DFT results

r²SCAN run on W in Im-3m, free-standing 0.67 nm thick (110) film, 3 atomic layers, with 7 O atoms/nm² adsorbed in an ordered layer on the top face, 300 K, current along [001] (remark: not checked against measurements) finished: ballistic conductance per width = 7.78 G₀/nm, ballistic conductance per cross-sectional area = 0.896 ×10¹⁵ S/m², ratio to the bulk's ballistic conductance per area = 1.02, ratio to the bulk's conductivity (at the same constant relaxation time) = 0.629, ratio to the clean film's ballistic conductance (along the same crystal direction) = 0.705
r²SCAN run on cubic CoSi2 in Fm-3m, freestanding 0.61 nm thick membrane with (111) surface orientation, made, 6 atomic layers, both faces Si-terminated and cut 0.77 Å above the next Co layer, with 8.2 H atoms/nm² adsorbed in an ordered layer on the top face, 300 K, current along [10-1] (remark: not checked against measurements) finished: ballistic conductance per width = 4.31 G₀/nm, ballistic conductance per cross-sectional area = 0.545 ×10¹⁵ S/m², ratio to the bulk's ballistic conductance per area = 0.682, ratio to the bulk's conductivity (at the same constant relaxation time) = 0.732, ratio to the clean film's ballistic conductance (along the same crystal direction) = 0.513
GGA-PBEsol run on CoAl in Pm-3m, free-standing 0.2 nm thick (110) film, 1 atomic layer, 300 K, current along [001] (remark: not checked against measurements) finished: ballistic conductance per width (Fermi level shifted by -0.2 eV) = 3.40 G₀/nm, ballistic conductance per width (Fermi level shifted by -0.1 eV) = 3.41 G₀/nm, ballistic conductance per width (Fermi level shifted by +0.1 eV) = 3.83 G₀/nm, ballistic conductance per width (Fermi level shifted by +0.2 eV) = 3.57 G₀/nm
r²SCAN run on cubic Al in Fm-3m, freestanding 1.38 nm thick membrane with (111) surface orientation, made, 6 atomic layers, 300 K, current along [1-21] (remark: not checked against measurements) finished: ballistic conductance per width (Fermi level shifted by -0.2 eV) = 24.0 G₀/nm, ballistic conductance per width (Fermi level shifted by -0.1 eV) = 25.0 G₀/nm, ballistic conductance per width (Fermi level shifted by +0.1 eV) = 24.0 G₀/nm, ballistic conductance per width (Fermi level shifted by +0.2 eV) = 23.0 G₀/nm